{"compound": "ordered Na0.5Li1.5ZrN2", "space_group": "P3m1", "method": "HSE06", "calculated minimum direct energy gap [eV]": 2.30}
{"compound": "NaPbBi2", "space_group": "P4/mmm", "method": "r²SCAN+rVV10", "density [g/cm3]": 9.14, "energy above the convex hull of competing phases [meV per atom]": 23, "atomization energy per atom [eV atom⁻¹]": 2.50, "density of states at the Fermi energy [per eV per atom]": 0.40}